{"formula": "monoclinic La7Rh5", "sg": "C2/m", "xc": "r2SCAN with the coupling to phonons", "Sommerfeld constant from r2SCAN with any spin-orbit coupling correction included [mJ/(mol K²)]": 26.52}
{"formula": "tetragonal Nb8Re", "sg": "I4/mmm", "xc": "Eliashberg theory (on r2SCAN's linear response, with PBEsol's spin-orbit correction)", "Sommerfeld constant from r2SCAN with any spin-orbit coupling correction included [mJ/(mol K²)]": 52.40, "superconducting transition temperature from anisotropic Eliashberg theory in r2SCAN, including any correction for spin-orbit coupling [K]": 11.0, "λ_ep": 1.07, "T_c (iso. Eliashberg, r2SCAN, incl. any SOC correction) [K]": 10.6, "relative width of the superconducting gap distribution on the Fermi surface in r2SCAN, with any spin-orbit coupling correction [%]": 33, "r2SCAN London penetration depth λ_L in the clean limit, including any SOC correction [nm]": 44}
{"formula": "rhombohedral Ti2Mo3", "sg": "R-3m", "case": "spin-orbit: if heavy", "xc": "r2SCAN with the coupling to phonons", "Sommerfeld constant from r2SCAN with any spin-orbit coupling correction included [mJ/(mol K²)]": 18.62}
{"formula": "hexagonal Zr2SnN", "sg": "P6_3/mmc", "xc": "Eliashberg theory (on r2SCAN's linear response, with PBEsol's spin-orbit correction)", "Sommerfeld constant from r2SCAN with any spin-orbit coupling correction included [mJ/(mol K²)]": 6.22, "superconducting transition temperature from anisotropic Eliashberg theory in r2SCAN, including any correction for spin-orbit coupling [K]": 2.4, "λ_ep": 0.53, "superconducting T_c within the isotropic approximation to Eliashberg theory [K]": 2.1, "r2SCAN London penetration depth λ_L in the clean limit, including any SOC correction [nm]": 46, "r2SCAN superconducting coherence length in the clean limit, including any spin-orbit correction [nm]": 279}